First-principles data

The (11-20) surface of AgCuCl2 (space group P3m1) (7.9 Å film) was studied in DFT-HSE06, where its calculated band gap equals 2.92 eV.
The (0001) facet of 4H-Ge (13.1 Å layer with hydrogen surface passivation) was studied in HSEsol, where its electron affinity (EA) equals 3.87 eV.
W3MoS2Se6 (space group P3m1) was studied in PBE+D3(BJ), where its lattice parameter a equals 3.243 Å and its length of lattice vector c equals 25.18 Å.
The (0001) facet of SnO<sub>2</sub> (space group P3<sub>2</sub>21) (10.6 Å thick) was studied in SCAN, where its E<sub>vac</sub> − E<sub>VBM</sub> equals 7.84 eV. Experimentally, SnO2 (P42/mnm) has an ionisation energy of 8.6 eV.
The (001) facet of G-phase MnAl<sub>12</sub> (11.1 Å thick) was studied in DFT-r2SCAN, where its density of states N(E) averaged over approximately E<sub>F</sub> ± 0.2 eV equals 0.359 states/eV per atom.
A sheet of Sb<sub>2</sub>O<sub>2</sub>BrI (space group P4mm) (1 layer thick) was studied in DFT (LDA), where its directionally averaged hole effective mass (harmonic mean) equals 0.392 m₀.
Within DFT-r2SCAN, a neutral Sr self-interstitial in rocksalt SrO (32-atom supercell, Sr-rich conditions) is found to have a defect formation enthalpy ΔH<sub>f</sub> of 7.26 eV.
Within DFT-PBE, HfZrCN (space group P4/mmm) is found to have a density of states N(E) averaged over approximately E<sub>F</sub> ± 0.4 eV of 0.228 states/eV per atom.